At the DFT (LDA) level, SnGe2SiO8 (Cmmm) (+1.6% uniaxial strain along [010], other dimensions held) shows a directionally averaged hole effective mass (harmonic mean) of 1.405 m_e.
According to DFT (r2SCAN), CuFeCl3I (P1) (remark: not the ground state; doubtful) has a directionally averaged hole effective mass (harmonic mean) of 1.410 m_e.
At the DFT-PBEsol level, Pb3ZnSTe3 (R3m) (using the Cd3ZnSTe3 cell parameters) (remark: doubtful: a control may not isolate what it is meant to, or may not be quite as described) shows a directionally averaged hole effective mass (harmonic mean) of 0.227 m_e and a median optical transition energy of 1.720 eV.
According to r2SCAN+D3(BJ), CH3N3O2Se (P-1) (remark: doubtful) has a directionally averaged hole effective mass (harmonic mean) of 3.727 m_e.